Simulation summary

| formula | space group | case | functional | remark | result |
|---|---|---|---|---|---|
| YRuO4 | P21/c | (001) surface, 7.2 Å film | HSE06 | doubtful: it includes the strain energy of another functional's geometry | surface energy 1.08 J/m2 |
| AuRh2Y4 | - | film with its surfaces parallel to the (10-11) planes, ≈12-Å-thick layer with the outermost Y substituted by La, indices in the ordered crystal's lattice basis | HSE06 | - | electronic density of states near the Fermi level (within about 0.2 eV) 0.613 states/eV per atom |
| Y4Al2O | I4/mmm | - | LDA | - | electronic density of states near the Fermi level (within about 0.2 eV) 0.599 states/eV per atom |
| BaAg2Ga3 | P6/mmm | - | PBEsol | - | cell volume per atom 20.8 Å³/atom |
| ordered Cd0.75Zn0.25S0.5Se0.5 | Amm2, no. 38 | (010) slab, 10.5 Å thick | TASK | - | electron affinity 2.96 eV |
| ordered BaScCuTe0.5Se2.5 | Amm2, no. 38 | - | HSE06 | - | computed band gap 1.24 eV |
| Ga4ZrSc | Imm2, no. 44 | (010) slab, 6.6 Å thick | HSE12 | doubtful: it includes the strain energy of another functional's geometry | surface energy 1.62 J/m2 |
| ordered Cd0.25Zn0.75S0.5Se0.5 | R3m, no. 160 | - | r²SCAN | - | length of lattice vector a 3.988 Å; lattice parameter c 39.28 Å |
| GaSF | Pnnm, no. 58 | 2D form, 1L | LDA | - | IP 8.80 eV |
| NiRb2H4 | I4/mmm, no. 139 | - | HSE06 | - | formation energy from the elements -0.27 eV per atom |
| Al2CaTe4 | I422, no. 97 | (100) slab, 16.0 Å thick | r²SCAN | - | electron affinity 3.87 eV |
| Cu2CaO3 | Pmmn, no. 59 | silver at the copper position (Ag_Cu), on 1 of 16 sublattice sites | HISS | doubtful: the cell isn't fully relaxed | electronic density of states near the Fermi level (within about 0.4 eV) 0.086 states/eV per atom |